* BP(110) (F-43m)/AgInO2(01-12) (R-3m) stack: r2SCAN+rVV10 work of separation 2.09 J/m², shortest distance across 1.41 Å, interface dipole 0.870 eV
* TiSe(10-10) (P63/mmc)/YTaO4(11-1) (P2/c) stack: r2SCAN+rVV10 (remark: this method failed a lab check: work of separation) work of separation 0.955 J/m²
* Pm-3m SrMg(100) on Fm-3m TiN(100), fit 2: r2SCAN+rVV10 work of separation 1.29 J/m², shortest distance across 2.07 Å, contact potential 0.590 eV
* SrS3 (space group Aea2): HSE06 complexity factor of the holes in HSE06 1.0, hole mass in HSE06, in the lightest direction 0.72 mₑ, hole mass in HSE06, in the heaviest direction 0.93 mₑ, least vertical distance from the holes' band to the next, near its edge, in HSE06 0.93 eV, assured complexity factor of the holes in HSE06 1.0, assured density-of-states mass of the holes in HSE06 0.76 mₑ
* R-3m RbDyS2(0001) on F-43m InP(111)A, fit 3: r2SCAN+rVV10 with HSE06 band edges (remark: 4f levels left out) valence offset (film less substrate) 0.862 eV, conduction offset (film less substrate) 2.62 eV
* Co2Al9(001) (P21/c)/LaPd3(110) (Pm-3m) stack: r2SCAN+rVV10 work of separation 3.57 J/m², shortest distance across 2.44 Å, contact potential 0.228 eV
* In0.75Al0.1875Ga0.0625P/Zn0.3125Cd0.1875Mg0.5S on GaAs(110): HSE06 + SOC hole barrier from the first layer into the second 1.50 eV, calculated first layer's gap 1.89 eV, calculated second layer's gap 3.45 eV
* ZrSe3(001) (P21/m)/CaZn2As2(0001) (P-3m1) heterostructure: r2SCAN+rVV10 with HSE06 band edges valence offset (film less substrate) -0.499 eV, conduction offset (film less substrate) -0.766 eV